First-principles data

Within HSE06 hybrid DFT, the (Ti_Hf + C_O) complex in Hf1 O4 Zr1 [Pc, No. 7] (polar orthorhombic phase, Hf and Zr in alternate (001) planes, charge -1, spin 1/2, on the O site with 2 Hf and 1 Zr at a mean 2.11 Å, about C1 symmetry, nucleus: Ti with 1 C at 1.90 Å and 6 O at 2.06 to 2.42 Å, part of the defect, 1.9 Å from the atom with the most spin) (remark: not checked against measurements; this charge is never the stable one) is found to have a ⁴⁷Ti QCC of -48.9 MHz and an electric field gradient asymmetry parameter of 0.77.
A Pt_Ti center in rutile (TiO₂) (charge +1, spin 1/2, about C1 symmetry, nucleus: Ti with 6 O at 1.82 to 2.12 Å, 2.12 Å from the atom with the most spin) was studied in DD-PBE0 on HSE06 geometries (remark: not checked against measurements), where its ⁴⁷Ti QCC equals -22.5 MHz.
The (Ti_Hf + In_Hf) complex in monoclinic HfO₂ [P2₁/c, No. 14] (charge 0, spin 1/2, about C1 symmetry, nucleus: Ti with 7 O at 1.89 to 2.27 Å, part of the defect, 2.05 Å from the atom with the most spin) was studied in r2SCAN on HSE06 geometries (remark: not checked against measurements; a lower, rearranged state exists), where its ⁴⁷Ti QCC equals 12.0 MHz.